Calculated properties

PBEsol run on InMgSr3 in #63 finished: bulk modulus = 21 GPa
MACE-MPA-0 (machine-learned potential) run on NbCrBa2O6 in #225 (remark: not the ground state) finished: longitudinal acoustic velocity (polycrystalline average) = 6.459 km s⁻¹, v_t (polycrystal) = 3.650 km s⁻¹, elastic Debye temperature θ_D = 505.6 K
PBEsol run on Zn2NiRh in #225 finished: computed E_g = 0.00 eV
r2SCAN run on Al3CuAg4 in #10, (110) face, film thickness 9.8 Å finished: average distance from each atom to its closest neighbor = 2.656 Å, film thickness measured between the outermost atomic centers = 8.546 Å, minimum interatomic distance = 2.613 Å
r2SCAN+rVV10 run on IrRu3 in #194, (10-10) face, film thickness 9.3 Å finished: surface formation energy = 3.65 J/m2
PBEsol+DMFT run on FeSn, (10-11) film, about 8 Å thick finished: largest local d moment surviving at long times in the paramagnet = 2.014 Bohr magnetons, maximum short-time (τ = 0) d-shell moment = 2.420 Bohr magnetons
HSE06 run on NbScGe in #139, neutral Ge-site vacancy, 30-atom simulation cell finished: electronic density of states near the Fermi level (within about 0.4 eV) = 0.701 states/eV per atom
r2SCAN run on Cr5V3 in #65, Nb substituting for vanadium (site 1 of 2), substituted fraction x = 1/12 finished: lattice parameter a = 5.778 Å, lattice parameter b = 8.190 Å, c lattice constant = 4.084 Å, avg. dopant–NN distance (8 neighbors) = 2.552 Å, relative change in mean atomic volume = 1.378 %
HSE06 run on InGa3N2As2 in Cmm2, Sn substituting for In, 1 in 4 finished: electronic density of states near the Fermi level (within about 0.4 eV) = 0.071 states/eV per atom
r2SCAN run on Rh5Te8 in #164, P substituting for Te (3-fold site), substituted fraction x = 1/16 finished: electronic density of states near the Fermi level (within about 0.4 eV) = 0.551 states/eV per atom
r2SCAN run on Hf5N4 in #166, Ta substituting for Hf (site 1 of 3), substituted fraction x = 1/20 finished: lattice parameter a = 3.182 Å, c lattice constant = 39.39 Å, avg. dopant–NN distance (6 neighbors) = 2.274 Å, relative change in mean atomic volume = -0.507 %
r2SCAN+D3(BJ) run on Cu4AuSc5 in #123, (101) face, film thickness 12.7 Å finished: electronic density of states near the Fermi level (within about 0.2 eV) = 0.683 states/eV per atom